## Y3ScGeBiSe2 (space group Pm, monoclinic)
HSE03 results
electronic density of states near the Fermi level (within about 0.2 eV): 0.260 states/eV per atom